{"formula": "GeBiSbTe4", "sg": "R3m, No. 160", "case": "sheet, 2 layers", "xc": "rev-vdW-DF2", "remark": "doubtful", "work function [eV]": 5.37}